Simulation summary

## BaAgCuSeS (space group C2/m)
HSE06 results
ρ_calc: 5.925 g/cm³
nearest-neighbor distance averaged over all atoms: 2.528 Å
unit cell dimension a: 13.96 Å
b-axis lattice constant: 6.042 Å
cell parameter along the c axis: 5.580 Å
conventional unit-cell parameter β: 90.39 deg

## Ca2Mg2Ag5Au3In4 (space group Cm)
PBEsol results
ρ_calc: 9.097 g/cm³
nearest-neighbor distance averaged over all atoms: 2.836 Å
unit cell dimension a: 16.20 Å
b-axis lattice constant: 4.735 Å
cell parameter along the c axis: 8.294 Å
conventional unit-cell parameter β: 99.65 deg

## MgScRuIrZn2 (space group P1)
r²SCAN results
ρ_calc: 8.947 g/cm³
nearest-neighbor distance averaged over all atoms: 2.654 Å
unit cell dimension a: 5.385 Å
b-axis lattice constant: 5.385 Å
cell parameter along the c axis: 6.811 Å
Mg–neighbour distance averaged over the 12 closest atoms: 2.820 Å

## HfTi2Fe3Ir2RhGa3 (space group Cm)
r²SCAN results
ρ_calc: 11.59 g/cm³
nearest-neighbor distance averaged over all atoms: 2.570 Å
unit cell dimension a: 14.09 Å
b-axis lattice constant: 4.252 Å
cell parameter along the c axis: 6.019 Å
conventional unit-cell parameter β: 115.3 deg

## Hf2TaMoGe2 (space group Pmc21)
r²SCAN results
ρ_calc: 12.32 g/cm³
nearest-neighbor distance averaged over all atoms: 2.647 Å
unit cell dimension a: 3.564 Å
b-axis lattice constant: 8.435 Å
cell parameter along the c axis: 6.988 Å
Mo–neighbour distance averaged over the 6 closest atoms: 2.673 Å

## Au8CdInSb6 (space group Immm)
r²SCAN results
ρ_calc: 11.47 g/cm³
nearest-neighbor distance averaged over all atoms: 2.835 Å
In–neighbour distance averaged over the 6 closest atoms: 2.846 Å
Cd–neighbour distance averaged over the 6 closest atoms: 2.843 Å

## In6Ga2Te3Se3S2 (space group Cm)
rev-vdW-DF2 results
ρ_calc: 5.202 g/cm³
nearest-neighbor distance averaged over all atoms: 2.637 Å
unit cell dimension a: 33.91 Å
b-axis lattice constant: 4.075 Å
cell parameter along the c axis: 7.012 Å
conventional unit-cell parameter β: 94.96 deg

## Ba2Mg4SbAsBi2 (space group Cm)
HSE06 results
ρ_calc: 5.155 g/cm³
nearest-neighbor distance averaged over all atoms: 2.946 Å
unit cell dimension a: 18.20 Å
b-axis lattice constant: 4.755 Å
cell parameter along the c axis: 8.229 Å
conventional unit-cell parameter β: 116.8 deg

## Zr2TaAu2 (space group I4/mmm)
r²SCAN results
ρ_calc: 12.93 g/cm³
nearest-neighbor distance averaged over all atoms: 2.907 Å
Zr–neighbour distance averaged over the 14 closest atoms: 3.141 Å

## FeBiSbF8 (space group Cm)
HSE06 results
ρ_calc: 5.383 g/cm³
nearest-neighbor distance averaged over all atoms: 2.064 Å
Bi–neighbour distance averaged over the 8 closest atoms: 2.452 Å
Sb–neighbour distance averaged over the 8 closest atoms: 2.435 Å

## B2TeSeS2 (space group P-1)
HSE06+D3 results
ρ_calc: 3.061 g/cm³
nearest-neighbor distance averaged over all atoms: 1.883 Å
unit cell dimension a: 6.124 Å
b-axis lattice constant: 7.035 Å
cell parameter along the c axis: 8.537 Å
mean nearest-neighbour distance of Se: 1.913 Å

## TiVWFe9 (space group R3m)
PBEsol results
ρ_calc: 9.782 g/cm³
nearest-neighbor distance averaged over all atoms: 2.448 Å
unit cell dimension a: 5.017 Å
cell parameter along the c axis: 18.35 Å
Fe–neighbour distance averaged over the 12 closest atoms: 2.503 Å

## Mg2TeSO8 (space group P-4m2)
r²SCAN results
ρ_calc: 2.051 g/cm³
nearest-neighbor distance averaged over all atoms: 1.672 Å
S–neighbour distance averaged over the 4 closest atoms: 1.465 Å
Te–neighbour distance averaged over the 4 closest atoms: 1.789 Å

## Mg2GaAlIn2O8 (space group Cm)
HSE06 results
ρ_calc: 5.321 g/cm³
nearest-neighbor distance averaged over all atoms: 1.940 Å
unit cell dimension a: 10.36 Å
b-axis lattice constant: 6.105 Å
cell parameter along the c axis: 6.030 Å
conventional unit-cell parameter β: 124.6 deg

## K2NbBr2I4 (space group C2/m)
r²SCAN results
ρ_calc: 4.097 g/cm³
nearest-neighbor distance averaged over all atoms: 2.875 Å
unit cell dimension a: 10.40 Å
b-axis lattice constant: 11.75 Å
cell parameter along the c axis: 7.564 Å
conventional unit-cell parameter β: 132.7 deg

## TaVPd10 (space group C2/m)
r²SCAN results
ρ_calc: 11.96 g/cm³
nearest-neighbor distance averaged over all atoms: 2.720 Å
unit cell dimension a: 7.871 Å
b-axis lattice constant: 7.871 Å
cell parameter along the c axis: 6.134 Å
conventional unit-cell parameter β: 108.7 deg

## Ta2NbVS10 (space group Pm)
HSE06+D3 results
ρ_calc: 3.498 g/cm³
nearest-neighbor distance averaged over all atoms: 2.205 Å
unit cell dimension a: 6.164 Å
b-axis lattice constant: 4.473 Å
cell parameter along the c axis: 14.23 Å
conventional unit-cell parameter β: 90.27 deg

## Ga4BiSb3 (space group P-43m)
r²SCAN results
ρ_calc: 5.982 g/cm³
nearest-neighbor distance averaged over all atoms: 2.673 Å
unit cell dimension a: 6.187 Å
Sb–neighbour distance averaged over the 4 closest atoms: 2.666 Å
Bi–neighbour distance averaged over the 4 closest atoms: 2.717 Å

## Zr4Ti4CuAg3 (space group Cm)
r²SCAN results
ρ_calc: 6.974 g/cm³
nearest-neighbor distance averaged over all atoms: 2.816 Å
unit cell dimension a: 8.840 Å
b-axis lattice constant: 8.833 Å
cell parameter along the c axis: 6.163 Å
conventional unit-cell parameter β: 111.0 deg

## In2B4SbAs5 (space group Cm)
PBEsol results
ρ_calc: 5.738 g/cm³
nearest-neighbor distance averaged over all atoms: 2.197 Å
unit cell dimension a: 12.63 Å
b-axis lattice constant: 3.289 Å
cell parameter along the c axis: 11.29 Å
conventional unit-cell parameter β: 108.3 deg

## Ti6Mo2AlCo3 (space group Cmmm)
r²SCAN results
ρ_calc: 6.468 g/cm³
nearest-neighbor distance averaged over all atoms: 2.640 Å
unit cell dimension a: 4.371 Å
b-axis lattice constant: 13.13 Å
cell parameter along the c axis: 6.111 Å
Al–neighbour distance averaged over the 8 closest atoms: 2.703 Å

## CoPd8 (space group I4/mmm)
PBEsol results
ρ_calc: 11.84 g/cm³
nearest-neighbor distance averaged over all atoms: 2.678 Å
unit cell dimension a: 8.168 Å
cell parameter along the c axis: 3.828 Å
Pd–neighbour distance averaged over the 12 closest atoms: 2.721 Å

## TaV5Ni2 (space group P-4m2)
r²SCAN results
ρ_calc: 8.743 g/cm³
nearest-neighbor distance averaged over all atoms: 2.417 Å
unit cell dimension a: 4.690 Å
cell parameter along the c axis: 4.775 Å
Ta–neighbour distance averaged over the 14 closest atoms: 2.750 Å
V–neighbour distance averaged over the 14 closest atoms: 2.740 Å

## AuCuAg2 (space group P4/mmm)
r²SCAN results
ρ_calc: 12.40 g/cm³
nearest-neighbor distance averaged over all atoms: 2.795 Å
Cu–neighbour distance averaged over the 12 closest atoms: 2.826 Å
Ag–neighbour distance averaged over the 12 closest atoms: 2.826 Å

## CsFe2SbP (space group Cmcm)
PBEsol results
ρ_calc: 5.902 g/cm³
nearest-neighbor distance averaged over all atoms: 2.533 Å
unit cell dimension a: 5.440 Å
b-axis lattice constant: 15.55 Å
cell parameter along the c axis: 5.287 Å
P–neighbour distance averaged over the 4 closest atoms: 2.192 Å

## Ca3Sn5 (space group Cmcm)
r²SCAN results
ρ_calc: 5.236 g/cm³
nearest-neighbor distance averaged over all atoms: 3.110 Å
unit cell dimension a: 10.32 Å
b-axis lattice constant: 8.315 Å
cell parameter along the c axis: 10.55 Å
Ca–neighbour distance averaged over the 9 closest atoms: 3.391 Å

## CaCdC4N4S4 (space group C2)
r²SCAN results
ρ_calc: 2.340 g/cm³
nearest-neighbor distance averaged over all atoms: 1.479 Å
unit cell dimension a: 13.99 Å
b-axis lattice constant: 5.533 Å
cell parameter along the c axis: 7.137 Å
conventional unit-cell parameter β: 98.83 deg

## TiVMn2S8 (space group P-1)
r²SCAN+rVV10 results
ρ_calc: 3.515 g/cm³
nearest-neighbor distance averaged over all atoms: 2.354 Å
unit cell dimension a: 6.544 Å
b-axis lattice constant: 6.581 Å
cell parameter along the c axis: 6.691 Å
Ti–neighbour distance averaged over the 6 closest atoms: 2.408 Å

## TaNbPdS6 (space group Cm)
r²SCAN+D3(BJ) results
ρ_calc: 5.469 g/cm³
nearest-neighbor distance averaged over all atoms: 2.399 Å
unit cell dimension a: 11.82 Å
b-axis lattice constant: 3.277 Å
cell parameter along the c axis: 9.953 Å
conventional unit-cell parameter β: 115.5 deg

## CsRbK2Ca4Sb4 (space group I4mm)
HSE06 results
ρ_calc: 3.177 g/cm³
nearest-neighbor distance averaged over all atoms: 3.347 Å
unit cell dimension a: 7.618 Å
cell parameter along the c axis: 17.00 Å
mean nearest-neighbour distance of Rb: 3.705 Å
mean nearest-neighbour distance of Cs: 3.732 Å

## CSn2Pb (space group Pmn21)
r²SCAN results
ρ_calc: 7.178 g/cm³
nearest-neighbor distance averaged over all atoms: 2.228 Å
unit cell dimension a: 3.534 Å
b-axis lattice constant: 7.117 Å
cell parameter along the c axis: 8.402 Å
mean nearest-neighbour distance of Pb: 2.342 Å

## Sb4P2TeS3 (space group Cm)
HSE06+D3 results
ρ_calc: 5.177 g/cm³
nearest-neighbor distance averaged over all atoms: 2.442 Å
unit cell dimension a: 10.84 Å
b-axis lattice constant: 3.930 Å
cell parameter along the c axis: 12.63 Å
conventional unit-cell parameter β: 113.0 deg